LDA predicts that a Ti_Bi center in a sheet of SrBiSe2F (1 in 4) (remark: doubtful) has an E_vac − EF of 4.70 eV. HSE06 predicts that RbKAuAs in Ama2 has a computed E_gap of 1.59 eV.